DFT results

[PBEsol] tetragonal CuBeSe2 in I-42d, No. 122, +1% strain along [110], no Poisson relaxation: near-Fermi-level density of states (DOS, window half-width ≈ 0.2 eV) = 0.667 states/eV per atom, total energy per atom referenced to zero strain = 0.604 meV/atom, uniaxial stress (+ tensile, − compressive) = 1.168 GPa
[OFR2] A15 Fe in Pm-3n: near-Fermi-level density of states (DOS, window half-width ≈ 0.2 eV) = 0.902 states/eV per atom, spin polarisation of the electronic states near the Fermi level = -30.91 %, largest on-site spin moment = 2.567 μB [lab value: Fe (γ, Fm-3m): ordered moment 0.7 μB (for Fe, neutron diffraction)]
[PBEsol] orthorhombic iron tetraboride, +1.5% biaxial strain parallel to (001): near-Fermi-level density of states (DOS, window half-width ≈ 0.2 eV) = 0.390 states/eV per atom, total energy per atom referenced to zero strain = 5.965 meV/atom, average in-plane stress (tensile positive) = 8.961 GPa
[PBEsol] TaTiPt2 in P4/mmm, on the lattice of TaTiRu2: near-Fermi-level density of states (DOS, window half-width ≈ 0.2 eV) = 1.248 states/eV per atom, mean magnitude of the group velocity on the Fermi surface = 4.272 10⁵ m/s
[v2-sregTM] HfVCr2N2 in Amm2: near-Fermi-level density of states (DOS, window half-width ≈ 0.2 eV) = 0.756 states/eV per atom, spin polarisation of the electronic states near the Fermi level = -3.06 %, largest on-site spin moment = 1.138 μB
[r²SCAN] trigonal PdAu2In in P3m1, No. 156, -2.25% strain along [11-20], no Poisson relaxation: near-Fermi-level density of states (DOS, window half-width ≈ 0.2 eV) = 0.343 states/eV per atom, mean magnitude of the group velocity on the Fermi surface = 7.835 10⁵ m/s, total energy per atom referenced to zero strain = 3.042 meV/atom, uniaxial stress (+ tensile, − compressive) = -2.580 GPa
[OFR2] tetragonal YCoRuGe2 in I-4m2, No. 119: near-Fermi-level density of states (DOS, window half-width ≈ 0.2 eV) = 0.429 states/eV per atom
[PBEsol] cubic Ag7Cu in Fm-3m, No. 225, lattice fixed to that of Pt7Cu: near-Fermi-level density of states (DOS, window half-width ≈ 0.2 eV) = 0.270 states/eV per atom
[WC] rhombohedral Sc4Co2NiZn in R-3m, No. 166, +1.5% uniaxial deformation along [1-100]: near-Fermi-level density of states (DOS, window half-width ≈ 0.2 eV) = 0.715 states/eV per atom
[HSE06+D3(BJ)] 1T-niobium diselenide in P-3m1, No. 164, +2.4% uniaxial deformation along [1-100]: near-Fermi-level density of states (DOS, window half-width ≈ 0.2 eV) = 0.531 states/eV per atom, mean magnitude of the group velocity on the Fermi surface = 5.209 10⁵ m/s
[HSE06] rhombohedral Hf2NbMo3 in R-3m, No. 166, -2% biaxial strain parallel to (0001): near-Fermi-level density of states (DOS, window half-width ≈ 0.2 eV) = 0.442 states/eV per atom, total energy per atom referenced to zero strain = 16.46 meV/atom, average in-plane stress (tensile positive) = -7.461 GPa
[r²SCAN] tetragonal Mn3Pd4In in I4/mmm, No. 139, P = 8 GPa (remark: not the ground state; doubtful: it relaxed to a cell whose proportions differ from the given one's by over 8%): near-Fermi-level density of states (DOS, window half-width ≈ 0.2 eV) = 0.323 states/eV per atom, spin polarisation of the electronic states near the Fermi level = -7.86 %, largest on-site spin moment = 4.153 μB
[PBEsol] tetragonal VAu5As in P4/mmm, No. 123 (remark: not the ground state): near-Fermi-level density of states (DOS, window half-width ≈ 0.2 eV) = 0.855 states/eV per atom, spin polarisation of the electronic states near the Fermi level = 45.08 %, largest on-site spin moment = 2.248 μB, magnetocrystalline anisotropy K per atom (K > 0 for an easy axis) = 0.425 meV/atom, magnetocrystalline anisotropy energy density (positive for an easy axis) = 3.802 MJ/m³, orbital moment m_orb of the most strongly magnetic element = 0.067 μB
[r2SCAN-L] tetragonal Ti2PdSb3 in P-4m2, No. 115: near-Fermi-level density of states (DOS, window half-width ≈ 0.2 eV) = 0.661 states/eV per atom
[r²SCAN] trigonal Ti6C in P-31m, No. 162, lattice fixed to that of Sc6C: near-Fermi-level density of states (DOS, window half-width ≈ 0.2 eV) = 1.073 states/eV per atom, elastic stiffness constant C11 = 30.96 GPa, elastic stiffness constant C12 = 17.39 GPa, elastic stiffness constant C13 = -33.64 GPa, elastic stiffness constant C33 = 2.53 GPa, elastic stiffness constant C44 = 18.42 GPa
[r²SCAN] trigonal NiPt4Ag3 in P3m1, No. 156: near-Fermi-level density of states (DOS, window half-width ≈ 0.2 eV) = 0.718 states/eV per atom, spin polarisation of the electronic states near the Fermi level = -6.09 %